Computed values

Task: estimate the rev-vdW-DF2 + harmonic transition-state theory result for diffusion of subsurface H toward the Cu(100) surface (15.4×10¹⁴ H atoms/cm² adlayer (9 per cell), weakest-bound atom, others on the surface, most stable site 2.15–4.3 Å deep → most stable site ≤ 2.15 Å deep, no tunneling correction) (remark: not checked against measurements; metastable, as a structure with another adatom moved lies lower; the saddle leads to a state with another adatom moved).
Answer: decadic logarithm of the 200 °C rate coefficient in s⁻¹ 9.9, decadic logarithm of the 300 °C rate coefficient in s⁻¹ 10.4 and decadic logarithm of the 400 °C rate coefficient in s⁻¹ 10.8

Q: What does rev-vdW-DF2 give for the band of the rock of NH2 bonded to two Si (one mode per cell) at the reacting site after the step N-MoF5* + NH3 → N-MoF4(NH2)* + HF (earlier: MoF6 binds at N-H and loses F as HF; one surface proton had also moved) on β-Si3N4(0001) functionalized with NH2 at 6.0/nm² and NH at 6.0/nm² (slab model with a cell area of 1.5 nm²) (remark: such values missed their lab check in r2SCAN+rVV10; the product may have lower forms; less sure, as it couples to atoms that were held)?
A: The harm. freq. is 751 cm⁻¹.

Q: What does r2SCAN with half a core hole give for an O atom (of a hydroxyl; neighbours Zn at 1.92 Å (which has 4 O), Zn at 1.95 Å (4 O); H at 0.991 Å; 0.99 Å from the defect) at interstitial H (charge +1; as a hydroxyl; nearest metals Zn at 2.5 Å, Zn at 2.5 Å, Zn at 2.6 Å, Zn at 2.8 Å and Zn at 2.9 Å) in amorphous gallium-zinc oxide (1:5 Ga:Zn) (smeared by 1 eV, energy axis anchored to the peak position measured for ZnO) (remark: not checked against measurements; a learned potential made the glass; includes a lasting rearrangement of the glass)?
A: The peak absorption cross section at the oxygen K edge (1st peak out of 2) is 0.64 Mb and the O K-edge XANES peak height (absolute cross section, 2nd of 2 peaks) is 1.41 Mb.

Q: What does RPBE on rescaled rev-vdW-DF2 geometries give for outward hopping of S at the Al termination of Al3Ti(110) (sulfur at 1.4 atoms/nm², subsurface-to-surface, from the lowest-energy site 2.15–5 Å deep to the lowest-energy surface site) (remark: not checked against measurements; metastable, as a structure with a displaced host atom lies over 1 eV lower; the saddle leads to a state with a displaced host atom; not the effective barrier, as the route passes a lower minimum that would trap the atom)?
A: The saddle-point energy relative to the initial site, ZPE not included is 0.85 eV.

Q: What does HSE06 hybrid DFT give for cation-anion co-doped m-HfO2 (P21/c), La on 3.12% of cation sites, H on 1.56% of anion sites (relaxed lattice parameters and positions (zero stress), one Hf31LaO63H SQS, no configurational averaging) (remark: not checked against measurements)?
A: The smallest pseudocubic lattice constant is 5.145 Å, the intermediate-length cell edge in the pseudocubic setting is 5.187 Å and the longest pseudocubic axis is 5.313 Å.

Q: What does r2SCAN+rVV10//rev-vdW-DF2 give for CCH2CHCC(ads) → CCHCHCC(ads) + H(ads) on the Ir(100) surface (remark: the same calculation in rev-vdW-DF2 missed its lab check)?
A: The activation barrier relative to the adsorbed reactant is 0.83 eV.

Q: What does r2SCAN on HSE06 geometries give for Ga on Al's site next to Zn on Al's site in α-Al2O3 (R-3c) (charge 0, spin 1/2, about C1 symmetry, nucleus: Al with 6 O at 1.83 to 1.98 Å, 1.88 Å from the atom with the most spin) (remark: HSE06, which gave the structure, may spread the hole too far)?
A: The ²⁷Al quadrupolar coupling constant is -2.11 MHz and the N↑ − N↓ in the atom's Voronoi cell is -0.004 electrons.

Q: What does r2SCAN+rVV10 give for a single Ir adatom on bare α-quartz SiO2(0001), closed by siloxane bridges?
A: The dTS(ad–O), shortest, lowest-barrier hop is 1.99 Å, the hTS of the easiest hop (zero at the clean surface's outermost atom) is 1.34 Å, the Bader partial charge at the lowest-barrier hop's transition state is -0.01 e and the abs(ms) of the adatom from Hirshfeld partitioning, saddle point of the lowest-barrier hop is 0.96 Bohr magnetons.

Task: estimate the HSE06 on r2SCAN geometries result for an O atom (bonded to 3 In at 2.08 to 2.14 Å) in amorphous indium-gallium oxide (2:1 In:Ga) (quenched, defect-free, sample ID 4) (remark: such values missed their lab check; a learned potential made the glass).
Answer: NQCC C_Q for ¹⁷O 2.39 MHz

Q: What does r2SCAN+rVV10//rev-vdW-DF2 give for AlH(CH3)2 adsorbed on Al-terminated Al3Ta(110) precovered with 8.6 CH3 per nm² (1.4 nm² cell) (remark: the same calculation in rev-vdW-DF2 missed its lab check on clean surfaces; an adsorbed state may be short-lived; the layer has a lower arrangement that the search missed; it binds differently on the clean surface)?
A: The adsorption energy relative to that on the clean surface (positive = destabilized) is 1.38 eV.

Q: What does HSE06-D3(BJ)//r2SCAN+rVV10 give for the reaction SiH3(NiPr2) → SiH3* + NiPr2* (dissociative adsorption) on adsorbate-free AlN(10-10) (0.93 nm² simulation cell) (remark: not checked against measurements)?
A: The adsorption energy before reaction (negative if bound) is -1.91 eV, the E(product) − E(separated reactants) is -2.55 eV and the energy of reaction from isolated reactants to product, at the best site identified is -3.50 eV.

Task: estimate the r2SCAN meta-GGA result for a N dopant on an O site next to a Ta dopant on a Hf site in ordered Hf0.5Zr0.5O2 (Pc, No. 7) (0 charge state, polar o-phase, Hf and Zr ordered on alternate (001) planes, O site with O–Hf = 2.13–2.25 Å (×2) and O–Zr = 2.13–2.26 Å (×2)) (remark: such values missed their lab check).
Answer: defect-induced change in the 1s binding energy of one oxygen atom 3.2 Å from the center of the defect (initial-state model, relative to the perfect crystal) -0.03 eV, defect-induced change in the 1s binding energy of one oxygen atom 3.3 Å from the center of the defect (initial-state model, relative to the perfect crystal) 0.00 eV, defect-induced change in the 1s binding energy of one oxygen atom 3.4 Å from the center of the defect (initial-state model, relative to the perfect crystal) 0.00 eV and defect-induced change in the 1s binding energy of one oxygen atom 3.6 Å from the center of the defect (initial-state model, relative to the perfect crystal) -0.02 eV

Task: estimate the r2SCAN meta-GGA result for substitutional P next to substitutional Sb in diamond-cubic germanium (lowest-energy configuration for each charge state).
Answer: lowest eigenvalue of the elastic dipole tensor in charge state 0 (positive for lattice expansion) 1.5 eV, intermediate principal elastic dipole component, charge 0 (sign convention: positive = expansive) 1.5 eV and largest eigenvalue of the defect force-dipole tensor at charge 0 (positive when the defect expands the lattice) 9.9 eV

Task: estimate the ωB97M-V//r2SCAN+rVV10 result for acetylacetone (enol) adsorbed on fluorinated bixbyite Y2O3(111), with 9.3 F per nm² (coverage 0.52 per nm², reacted: split into C5H7O2 (on Y) and H (on O), 1 O-H bond opened) (remark: not checked against measurements; one of several forms of this termination; other products may be lower).
Answer: adsorption energy of the reacted state relative to the gas-phase molecule (negative if exothermic) -1.79 eV

Task: estimate the HSE06 ΔSCF on r2SCAN+rVV10 geometries result for an Al atom (bonded to 2 C, and to F of the surface) of intact adsorbed AlMe3 on F-terminated m-HfO2(-111) (18.3 F nm⁻²) (adsorbate coverage of 0.76 per nm²) (remark: not checked against measurements; the surface is metastable, as it has a lower form; partly dissociated, with a bond stretched by over 18%; at best metastable, as a reacted form is lower; a bond of the surface opens).
Answer: Al 2p3/2 chemical shift referenced to Al bonded to 3 C in trimethylaluminum (TMA) vapor 1.16 eV

Task: estimate the r2SCAN meta-GGA result for a germanium vacancy close to the interface between SiO2 and Si0.75Ge0.25(110) strained to the Si lattice constant (in the Si0.75Ge0.25, 2.9 Å away from interface 1, site bonded to 1 germanium and 3 silicon atoms) (remark: one site in one model; one charge is only metastable; a nearby site is lower; a lower state of another sort isn't counted; not converged with the cell's size; the same calculation in HSE06 missed its lab check).
Answer: trap energy ET − EV for the +1/0 transition, with respect to the Si0.75Ge0.25 valence band -0.27 eV